DFT results

crystal; symmetry; system; theory; remark; result
amorphous oxide of In and Zn in the atomic ratio 2:1; -; "In atom (bonded to 5 O; 3.44 Å from the defect) at interstitial H (charge -1; as H on metal; nearest metals In at 1.8 Å, In at 2.1 Å, In at 2.7 Å, Zn at 3.1 Å and Zn at 3.4 Å)"; HSE06 on r²SCAN geometries; "such values missed their lab check, which had only other elements; a learned potential made the glass; usually not the lowest form at this charge"; ¹¹⁵In NQCC (C_Q) 168 MHz
N2 molecule at an interstitial site in amorphous InGaZnO with an In:Ga:Zn ratio of 4:2:3; -; charge 0, as an N2 molecule, with N bonded to In at 2.48 Å, and N bonded to no metal; r2SCAN; a learned potential made the glass; "internuclear separation of the bonded N–N pair 1.095 angstrom; highest harmonic wavenumber of the defect with the host atoms frozen 2374 1/cm; average partial charge of that nitrogen from Bader analysis -0.06 e"
low-density amorphous structure of InGaZnO4 at 5.53 grams per cubic centimetre; -; "In atom (with a share of the trapped electrons; neighbours O at 2.14, 2.20, 2.20 and 2.47 Å; nearest metal Ga at 2.60 Å; 1.71 Å from the defect) at an O vacancy (charge 0; the missing O was bonded to 1 In and 2 Ga; nearest metals Ga at 1.5 Å, In at 1.7 Å, Ga at 2.5 Å, Zn at 3.3 Å and In at 3.4 Å)"; r2SCAN; "such values missed their lab check, which had only other elements; a learned potential made the glass"; "¹¹⁵In NQCC (C_Q) 371 MHz; η (EFG) 0.30"
amorphous MoO3 surface bearing 4.1 OH groups per square nanometer, a model of the native oxide on Mo metal; -; "HfCl4 adsorbed on a full inhibitor layer of butylphosphonic acid (bound by BuPO3H2 + OH* → PC4H10O3* + H2O; 3.4 per nm²), supercell area of 1.46 nm²"; HSE06-D3(BJ)//r²SCAN+rVV10; "not checked against measurements; a structure isn't fully relaxed; includes a rearrangement of the surface; one patch of a glass that a learned potential made"; adsorption energy for molecular (undissociated) adsorption, negative if favorable -1.34 eV
cleavage of the Si–N bond of Si(OH)2-NH in cyclic Si(OH)2NH(SiH2NH)3, a cluster model for silicon nitride, by aqueous OH⁻; -; extra explicit waters: 3, etchant: 1 M, mechanism: associative; ωB97M-V/SMD//B3LYP-D4; "this method missed its lab check; ωB97M-V's Si-N barriers are far below those from measured etch rates"; "maximum Gibbs energy rise from the reactants or any minimum to a later transition state at 25 °C 65.5 kJ/mol; per-bond log10 TST rate (rate in s⁻¹) for 1 M etchant at T = 25 °C 1.3; per-bond log_10(k_TST/L mol⁻¹ s⁻¹) at 25 °C in the dilute limit 2.7"
amorphous In-Ga-Zn oxide (In:Ga:Zn = 4:1:1); -; "In atom (with a share of the trapped electrons; neighbours O at 2.17, 2.24, 2.39 and 2.42 Å; nearest metal In at 3.04 Å; 3.83 Å from the defect) at interstitial H (charge -1; as a hydroxyl; nearest metals Ga at 2.4 Å, In at 2.6 Å, In at 2.7 Å, In at 2.8 Å and In at 3.2 Å)"; r2SCAN; "such values missed their lab check, which had only other elements; a learned potential made the glass; metals trap two of the electrons, and in HSE06 such forms are almost never as stable as charge +1; includes a lasting rearrangement of the glass; the sign means little, as η is near 1"; "¹¹⁵In NQCC (C_Q) 223 MHz; η (EFG) 0.88"
arsenic substituted for silicon at the coincidence interface between silicon-terminated CoSi2(111) and nitrogen-terminated WC-structured TaN(0001); -; substitutional on Si (3.6 Å from the interface plane, one solute per 0.86 nm²), 7:12 commensurate cells, misorientation 10.9°, TaN strains -2.2% and -2.2%; r2SCAN; "not checked against measurements; an idealized interface, with no sites tried inside the TaN; a lower structure may exist; the clean interface may be only metastable"; impurity segregation energy with respect to a substitutional lattice site in bulk CoSi2 (negative if bound) 0.11 eV
4H-SiC; P6_3mc, #186; F–F complex (F_C–F_i), 4H polytype, charge +1, spin 1/2, on the quasi-cubic site of C, about C1 symmetry, nucleus: Si with 1 F at 1.80 Å and 3 C at 1.83 to 1.85 Å, 3.63 Å from the atom with the most spin; HSE06; "probably depends on the cell's size; the isotropic part lacks core polarization"; "isotropic part of the ²⁹Si hyperfine tensor -36.1 MHz; ²⁹Si anisotropic hyperfine parameter b (with A∥ = a + 2b) -17.8 MHz"